Computed values

| formula | system | method | remark | result |
|---|---|---|---|---|
| clean Cu(100) surface after uptake of 1.0 N atoms/nm² | reaction N(g) → N(surface), simulation cell with a 1.01 nm² cross-section parallel to the surface | RPBE//r2SCAN+rVV10 | r2SCAN+rVV10 missed its lab check | mean energy change of the reaction on going from zero to this coverage -4.07 eV |
| β-Si3N4(0001) with 6.0 NH2 and 6.0 NH per nm², after adsorbing 0.7 HCl per nm² | reaction HCl(g) → HCl(surface, split or whole), 1.50 nm² cell | HSE06//r2SCAN+rVV10 | not checked against measurements | mean energy change of the reaction on going from zero to this coverage -0.76 eV |
| clean Al(111) surface after uptake of 7.3 S atoms/nm² | reaction 1/2 S2(g) → S(surface), simulation cell with a 0.83 nm² cross-section parallel to the surface | RPBE//r2SCAN+rVV10 | r2SCAN+rVV10 missed its lab check; a rebuilt layer, which a real surface needn't reach | mean energy change of the reaction on going from zero to this coverage -2.03 eV; average reaction energy from 4.8 per nm² to this coverage -1.94 eV |
| initially bare TiN(100), after adsorbing 11.2 Br per nm² | reaction 1/2 Br2(g) → Br(surface), 0.71 nm² cell | r2SCAN+rVV10 | not checked against measurements; a rebuilt layer, which a real surface needn't reach | mean energy change of the reaction on going from zero to this coverage -1.61 eV; average reaction energy from 8.4 per nm² to this coverage -0.74 eV |